Simulation summary

Ti5SiSb2 (I4/mcm); r2SCAN; colour CIELAB (L*) 72; colour CIELAB (a*) 2; colour CIELAB (b*) -2; colour CIELAB (C*) 3
Ag5YTe4 (Immm); r²SCAN+rVV10 (remark: elastically unstable); elastic constant (C11) 82.6 GPa; elastic constant (C12) 51.1 GPa; elastic constant (C13) 35.8 GPa; elastic constant (C22) 88.8 GPa; elastic constant (C23) 36.5 GPa; elastic constant (C33) 70.5 GPa
Pt3NbCa2Si4 (P-4m2); r2SCAN; nearest neighbours (Pt–Si) 2.43 Å; nearest neighbours (Nb–Si) 2.56 Å; nearest neighbours (Ca–Si) 3.15 Å
gamma-VLi3O4; r2SCAN; mean Bader basin volume (Li) 3.1 Å³; mean Bader basin volume (V) 7.3 Å³; mean Bader basin volume (O) 17.3 Å³